Simulation summary

We ran DFT-r2SCAN on an In atom (bonded to 6 O at 2.05 to 2.30 Å) in a-InGaZnO (In:Ga:Zn = 1:2:1) (pristine, quenched model 7) (remark: such values missed their lab check, which had only other elements; a learned potential made the glass) and found that its QCC C_Q for In-115 is -204 MHz and its EFG asymmetry parameter η is 0.31.